- clean (001) face of HfO2 in the monoclinic phase, surface Hf atom (bonded to 4 O, and to O of the adsorbate; 0.9 Å below the adsorbate-free surface's top heavy atom) beside reacted HCOOH (split into CHO2 (on Hf) and H (on O)), θ = 0.95 nm⁻²: HSE06 ΔSCF on r2SCAN+rVV10 geometries (remark: its lab check passed, but had no case like this; the surface is metastable, as it has a lower form; its calibration, in a metal, may not carry over; other products may be lower; less sure for a transition metal in a compound) binding energy Eb of the hafnium 4f7/2 level with respect to the vacuum level of the surface without adsorbates (calibrated to one measured line) 22.25 eV